Computed values

| crystal | case | method | shortest bond from adsorbate I to surface Ru [Å] | longest C-H bond length within the adsorbate [Å] | C-C bond length within the adsorbate [Å] | C-I bond length within the adsorbate [Å] |
|---|---|---|---|---|---|---|
| CH3CHI adsorbed at Ru(0001) with 3.1 nm⁻² of pre-adsorbed Me-amd | 1.59 nm² cell, Me-amd: N,N'-dimethylacetamidinate | rev-vdW-DF2 | 2.66 | 1.20 | 1.46 | 2.18 |